We ran DFT-PBEsol on rhombohedral Cu₃Mg₂S₄Te (No. 160) (-3% uniaxial strain along [0001]) and found that its theoretical band gap is 0.00 eV.
When rhombohedral Si₃Ge₇ (No. 160) (-2% biaxial strain in the (0001) plane) is calculated with DFT-PBEsol, the lowest optical phonon at the zone centre (negative if imaginary) is 47.30 cm⁻¹.